DFT results

compound; symmetry; theory; remark; energy of formation [eV per atom]
BaCu2P2; P4/nmm; PBEsol; -; -0.57
Li2Ga2O3Te; C2; PBEsol; -; -1.60
LiBaCa3B3N6; R-3m; PET-MAD-S 1.6 (machine-learned potential); -; -1.34
HfSiC2; R3m; r2SCAN; -; -0.23
Ru3AlCo3; R3m; PET-OMat-S (machine-learned potential); not the ground state; 0.07
KAgGe2H6; Pm; r2SCAN; -; 0.07
YbPt5; Cm; rVV10; doubtful: it includes the strain energy of another functional's geometry; -0.40
aluminium orthovanadate; I41/amd; r2SCAN; -; -2.74